DFT results

Ge7Si9 (Pm) by DFT-HSE06 → calculated energy gap 1.0 eV
holmium copper iron oxide HoCu3Fe4O12 (#204) by r2SCAN+U → 2p orbital population per O atom (occupied states) 5.1, band center ε_2p − E_VBM of occupied O states -3.06 eV
C15H13N3O5 (P-1) by DFT-HSE06 → calculated smallest direct band-gap energy Eg,dir 2.69 eV, calculated SOC-corrected band gap 2.67 eV
gallium zirconium telluride GaZr2Te4 (#12) by r2SCAN+rVV10 → 4s orbital population per Ga atom (occupied states) 1.8, Ga 4s-band center vs. EF (occupied states) -4.53 eV, 4p orbital population per Ga atom (occupied states) 1.3, 4d orbital population per Zr atom (occupied states) 2.9, Zr 4d-band center vs. EF (occupied states) -2.86 eV, 5s orbital population per Te atom (occupied states) 1.7
intermetallic BaNiSn (#62) by DFT-r2SCAN → cell volume per atom 28 Å³/atom
strontium uranium phosphide Sr2UP3 (#12) by DFT-HSE06 → calculated smallest direct band-gap energy Eg,dir 1.58 eV
cerium scandium sulfide CeSc3S6 (#11) by DFT-r2SCAN → site-projected magnetic moment of Ce 0.96 Bohr magnetons
potassium tin selenide K4Sn3Se8 (#68) by r2SCAN+rVV10 → electron effective mass along b 0.34 m_0, a-axis electron effective mass 0.70 m_0, electron effective mass along [001] 0.74 m_0
tantalum nickel selenide TaNi3Se4 (#215) by DFT-r2SCAN → magnetic moment 0.4 Bohr magnetons per atom
Sr3Ag2Ge4 (C2/m) by DFT-r2SCAN → absorption cross section per unit volume of a small sphere in water from 400 to 700 nm 15 μm²/μm³, absorption cross section per unit volume of a small sphere in water from 700 to 1350 nm 6.7 μm²/μm³
PtAu2In6 (Immm) by DFT-r2SCAN (remark: metallic, and in good metals electrons carry most of the heat) → Pugh's ratio B/G 3.08, longitudinal elastic wave velocity (vl) 3.44 km/s, transverse acoustic velocity 1.64 km/s, average elastic wave velocity vm 1.84 km/s, Debye temp. 193 K, κ_min 0.46 W m-1 K-1
BaMn2AsP (#107) by DFT-r2SCAN → formation energy per atom -1.0 eV per atom